Within AM05, tin at the aluminum position in Ga2AlAs2Sb in P3m1 (1 out of 4) (remark: doubtful: it includes the strain energy of another functional's geometry) is found to have an energy of substitution of 1.0 eV.
Carbon at the nitrogen position in NaBa3N in P6_3/mmc (1 out of 6) was studied in PBEsol, where its energy of substitution equals 2.8 eV.
Ge substituting for Ga (next to 1 Ga and 3 Te) in Ga2TeSe in P-6m2 (1 in 16) was studied in PET-OMat-S+D3(BJ) (machine-learned potential), where its energy of substitution equals 0.8 eV.
Gallium at the germanium position (next to 5 Ge and 5 W) in WGeSi in Amm2 (1 out of 8) was studied in PW91 (remark: doubtful: it includes the strain energy of another functional's geometry), where its energy of substitution equals -0.3 eV.